Calculated properties

SrLa2O4 (Cmce), (021) surface by r²SCAN (remark: perhaps lowered by a distortion) => surface energy 0.65 J/m²
trigonal Pr2SeS2(01-11) surface (P-3m1) by r²SCAN => surface energy 0.50 J/m²